Mo(111)/Pca2_1-Hf₀.₅Zr₀.₅O₂(111)/Mo(111) junction in short circuit, single-domain ordered-alloy slab with 6 cation planes, bcc molybdenum strained to fit it, atomically abrupt interfaces, polarization measured from the cubic fluorite structure by r2SCAN+rVV10 (remark: not checked against measurements) -> average out-of-plane polar off-centering of cations relative to anions in the bulk 0.17 angstrom
gaseous AuF3, name: gold trifluoride by r2SCAN-D4//ωB97X-D3(BJ) (remark: not checked against measurements) -> VIE 12.14 eV, adiabatic ionization energy (AIE) 12.06 eV, EA (vertical) 3.83 eV, EA (adiabatic) 4.27 eV, E(neutral) − E(anion) at the anion's equilibrium geometry 4.75 eV
the gas-phase dissociation HfOF2 → HfOF + F by ωB97M-V//ωB97X-D3(BJ) (remark: not checked against measurements) -> BDE(0 K) 6.39 eV
GeCl₂Br⁺ formation from gas-phase GeCl₂Br₂ (e⁻ + GeCl₂Br₂ → GeCl₂Br⁺ + Br + 2e⁻) by PBE0-D3(BJ)//ωB97X-D3(BJ) (remark: not checked against measurements) -> thermodynamic threshold energy at 0 K 11.49 eV
pristine copper (111) substrate, surface Cu atom (bonded to 9 Cu, and to O of the adsorbate; level with the adsorbate-free surface's top heavy atom) beside reacted MoOCl4 (split into Cl3MoO (on Cu) and Cl (on Cu)), areal coverage of 1.14 per square nanometer by r2SCAN ΔSCF on r2SCAN+rVV10 geometries (remark: its lab check passed, but had no case like this; other products may be lower) -> Cu 2p3/2 XPS peak position on a Fermi-referenced binding-energy scale calibrated with one measured line 932.65 eV, Cu 2p3/2 BE shift from the substrate signal -0.15 eV, Cu 2p3/2 initial-state shift vs. the substrate line -0.12 eV, final-state contribution to the Cu 2p3/2 core-level shift relative to the substrate peak -0.03 eV
monoclinic hafnium(IV) oxide, Bᵢ diffusion, path: the lowest for long-range travel along one line, charge +3 by r2SCAN (remark: a rival form or path lies close; not checked against measurements) -> minimum eigenvalue of ΔP_ij = P_ij(saddle) − ⟨P_ij(ground state)⟩, averaged over orientations, P being the elastic dipole tensor (positive for expansion) -13.9 eV, intermediate principal component of the activation elastic dipole, saddle point minus orientation-averaged ground state (positive if it expands the crystal) -5.8 eV, largest eigenvalue of ΔP_ij = P_ij(saddle) − ⟨P_ij(ground state)⟩ averaged over orientations (positive for lattice expansion) 5.2 eV
H/Ge(111) at a coverage of one H on every top-layer Ge atom, etch step (*Ge)3GeH + HF(g) → (*Ge)3GeF + H2(g) (HF replacing H), A_cell = 1.25 nm² by RPBE//r2SCAN+rVV10 (remark: r2SCAN+rVV10 missed its lab check on barriers) -> E_a (from the adsorbed state) 1.41 eV, E_TS (relative to separated reactants) 1.43 eV, reverse activation energy relative to the adsorbed products 1.75 eV
a-In–Ga–Zn–O with cation ratio In:Ga:Zn = 1:2:1, In atom (neighbours O at 2.08, 2.10, 2.15, 2.16 and 2.18 Å; nearest metal In at 3.04 Å; 2.23 Å from the defect) at an O vacancy (charge +1; the missing O was bonded to 2 In, 1 Ga and 1 Zn; nearest metals Zn at 2.1 Å, In at 2.2 Å, In at 2.3 Å, Ga at 2.5 Å and In at 3.3 Å) by LAK on r2SCAN geometries (remark: a learned potential made the glass; this form is never the stable one in HSE06) -> local s spin magnetization inside the PAW sphere 0.008 electrons, p-projected spin density integrated over the atomic PAW sphere 0.005 electrons, spin-up minus spin-down d occupation in the atom's PAW sphere 0.004 electrons
InGaZnO₄ in a low-density amorphous state at 4.75 g/cm³, In atom (bonded to 4 O; 3.58 Å from the defect) at interstitial H (charge -1; as H on metal; nearest metals Zn at 1.7 Å, In at 1.9 Å, In at 3.4 Å, Zn at 3.5 Å and Ga at 3.5 Å) by r2SCAN (remark: not checked against measurements; a learned potential made the glass; usually not the lowest form at this charge; includes a lasting rearrangement of the glass; without the cell's charged background, about 0.2 eV higher per unit of positive charge; with the core hole its sign may differ) -> initial-state contribution to the In 1s binding energy shift from the average over In atoms in the defect-free film 0.28 eV, initial-state In 1s core-level binding energy shift relative to the same atom in the defect-free structure 0.06 eV
reaction Ti(CH3)2Cp2* → Ti(cyclo[CCHCHCHCH])(CH3)2(Cp)* + H* on Si-terminated C49-TiSi2(021) (axes a < c < b) by harmonic transition-state theory on optB88-vdW//rev-vdW-DF2 (remark: the same calculation in rev-vdW-DF2 missed its lab check on barriers; the barrier may be far too high, as the path may not begin at the reactant's lowest pose) -> 200 °C forward rate constant, log10(k/s⁻¹) -0.8, 300 °C forward rate constant, log10(k/s⁻¹) 1.7, 400 °C forward rate constant, log10(k/s⁻¹) 3.5, common logarithm of the rate constant of the back reaction in s⁻¹ per site, at 300 °C and unit coverages -0.9, base-10 logarithm of the reactive sticking coefficient at 300 °C -5.5
the second intermediate in the aqueous cleavage of the Si-N bond of Si(NH2)3-NHSi(OH)3 (a cluster model of silicon nitride) by HF2⁻, 3 further explicit waters, etchant at 1 mol/L, associative path; at this point: adduct by B3LYP-D4/C-PCM -> Si–N(leaving group) distance 1.863 angstrom, Si–F distance to the incoming group 1.703 angstrom, angle between the newly formed bond and the leaving-group bond 89 °
reaction Mo((CH3)3CN)2(N(CH3)2)2* → Mo(CH3C(CH2)(CH3)N)((CH3)3CN)(N(CH3)2)2* + H* on Mo(110) precovered with 11.4 Si per nm², slab cell with a surface area of 1.75 nm² by harmonic transition-state theory on optB88-vdW//rev-vdW-DF2 (remark: the same calculation in rev-vdW-DF2 missed its lab check on clean surfaces' barriers; may be too fast, as any rise to the separated fragments isn't counted) -> base-10 logarithm of the reactive sticking coefficient at 300 °C -2.1
F–Na pair (neutral atoms, isolated), lowest state found, head-on (180° c.m. scattering), c.m. energies by scalar-relativistic MP2 (remark: not checked against measurements) -> r_min at 1000 eV 0.3061 angstrom, r_min at 3000 eV 0.1751 angstrom
precursor complex in the gas-phase formation of Si(OCH₃)₂(CH₂CH₂CH₃)(OB(OSiH₃)₂) and CH₃OH from Si(OCH₃)₃(CH₂CH₂CH₃) and B(OH)(OSiH₃)₂, singlet; second reactant: a molecular model of boron's hydroxyl; surface modeled: silica by ωB97M-V//ωB97X-D3(BJ) (remark: not checked against measurements) -> enthalpy change from the free reactants at 298 K -35.8 kJ mol⁻¹
amorphous form of In₂O₃, H on metal at an O vacancy holding two H (charge +2) by HSE06 on r2SCAN geometries (remark: such values missed their lab check, which had only other elements; a learned potential made the glass) -> ²H nuclear quadrupole coupling constant C_Q (mean absolute value, 4 sites) 0.046 MHz, lowest absolute value of C_Q(²H) across 4 sites 0.034 MHz, ²H C_Q magnitude (max. of 4 sites) 0.054 MHz, 1σ spread in the magnitude of C_Q(²H) across 4 sites 0.010 MHz
*SiH₃SiHSiH₃ → *SiH₃SiH + *SiH₃ on the Si-terminated (112) facet of tetragonal-phase WSi₂ by r2SCAN+rVV10//rev-vdW-DF2 (remark: not checked against measurements) -> ΔE_rxn (species adsorbed separately) -0.66 eV
N–W pair (neutral atoms, isolated), lowest-energy electronic solution found by scalar-relativistic r2SCAN -> HOMO level at 1.1 Å separation -4.43 eV, HOMO level at 1.2 Å separation -4.44 eV, HOMO level at 1.3 Å separation -4.56 eV, HOMO level at 1.4 Å separation -4.73 eV, HOMO level at 1.5 Å separation -4.93 eV
clean (0001) surface of ruthenium, reaction EtSH → C2H5S* + H* (EtSH = ethanethiol), lateral cell area 1.01 nm², under 10 Pa of gas by transition-state theory on optB88-vdW//r2SCAN+rVV10 (remark: r2SCAN+rVV10 missed its lab check on sticking probabilities) -> log10 of the rate constant from the adsorbed state in s⁻¹ at 250 °C 10.7
amorphous Al₂O₃ surface with an OH density of 7.2 nm⁻², reaction [C2H3O2]* + MoCl5 → Cl* + [C2H3O2]MoCl4* at a full inhibitor layer of acetic acid (bound by AcOH + OH* → C2H3O2* + H2O; 5.4 per nm²), lateral cell area 1.11 nm², under 10 Pa of gas by transition-state theory on optB88-vdW//r2SCAN+rVV10 (remark: not checked against measurements; an unconfirmed saddle; one patch of a glass that a learned potential made; other bonds change too; the product can fall back, so it assumes a further step that takes 1 s; the reference layer relaxed to a lower form; the slab has a lower form; with estimated vibrations) -> log10 of the net rate per site in s⁻¹ at 250 °C, ignoring competing reactions -13.8, log10 of the net rate per site in s⁻¹ at 400 °C, ignoring competing reactions -14.2, log10 of the net rate per site in s⁻¹ at 550 °C, ignoring competing reactions -14.4
gaseous GaMe(NMe2)⁺, singlet, cation of: (dimethylamido)(methyl)gallium by ωB97X-D3(BJ) -> zero-point vibrational energy 3.245 eV
hafnium lead carbide (space group P6₃/mmc, #194) by RPBE (remark: not checked against measurements) -> ρ₀λ product along a (constant mean free path approximation) 10.1 ×10⁻¹⁶ Ω m², ρ₀λ product along c (constant mean free path approximation) 45.2 ×10⁻¹⁶ Ω m², orientation-averaged ρ₀λ figure of merit in the constant-mean-free-path approximation 13.6 ×10⁻¹⁶ Ω m²
a-In–Ga–Zn–O with cation ratio In:Ga:Zn = 4:2:3, In atom (bonded to 6 O; 3.49 Å from the defect) at an O vacancy holding one H (charge -1; as H on metal; the missing O was bonded to 2 In and 1 Ga; nearest metals In at 1.9 Å, In at 2.1 Å, Ga at 2.9 Å, In at 3.1 Å and Ga at 3.2 Å) by LAK on r2SCAN geometries (remark: such values missed their lab check, which had only other elements; a learned potential made the glass; it may ionize in a larger cell; metals trap two of the electrons, and in HSE06 such forms are almost never as stable as charge +1; includes a lasting rearrangement of the glass) -> ¹¹⁵In nuclear quadrupole coupling constant (C_Q) -115 MHz
the gas-phase dissociative electron attachment e⁻ + WO2 → WO⁻ + O by PBE0-D3(BJ)//ωB97X-D3(BJ) (remark: not checked against measurements) -> thermodynamic threshold energy at 0 K 5.70 eV
gaseous WH5⁻, triplet, anion of: tungsten pentahydride by ωB97X-D3(BJ) -> W partial atomic charge (Hirshfeld) -0.01 e, lowest H Hirshfeld atomic charge -0.26 e, most positive hydrogen Hirshfeld atomic charge -0.17 e, Hirshfeld spin on W 1.87, minimum H atomic spin population (Hirshfeld) 0.02, highest H Hirshfeld spin population 0.03